Formula, Case, Method, Remark, +3/+2 trap level above the valence band edge of amorphous InGaZnO4 [eV]
W on Ga's site with added H near the interface of amorphous SiO2 on amorphous InGaZnO4, 0.3 Å into the amorphous InGaZnO4 from interface 1, HISS, one site in one model; the glass itself may hold the carrier; the passivant doesn't stay bonded at the defect; its depth differs with its charge; not checked against measurements, 2.56